HSE06 predicts that O_i near the a-HfO2/a-InGa3Zn2O8 interface (1.1 Å inward from interface 1 in amorphous InGa3Zn2O8, bonded to 1 Hf + 1 O at q = +2 and to 1 Ga + 1 Hf + 1 In at q = -2) (remark: one site in one model; a metastable level; includes a wider rearrangement of the stack; not converged with the cell's size; this method missed its lab check; includes rebonding) has an ε_vert(-1→-2) − E_VBM(a-InGa3Zn2O8) of 3.78 eV, a relaxation energy after the vertical transition from charge -1 to -2 of 2.62 eV and a mass-weighted displacement ΔQ between charge states -1 and -2 of 21.5 amu^½ Å.

HSE06 predicts that In_i near the a-Al2O3/a-InGa3Zn2O8 interface (4.9 Å deep in the amorphous Al2O3 measured from interface #2, number of O bonds 5 for charge +3 e and 2 for charge +1 e) (remark: one site in one model; one charge is only metastable; includes a wider rearrangement of the stack; the defect moves or rebonds away from this site; this method missed its lab check; includes rebonding) has an ε_vert(+1→+2) − E_VBM(a-InGa3Zn2O8) of 1.33 eV, a relaxation energy after the vertical transition from charge +1 to +2 of 1.60 eV and a mass-weighted displacement ΔQ between charge states +2 and +1 of 5.5 amu^½ Å.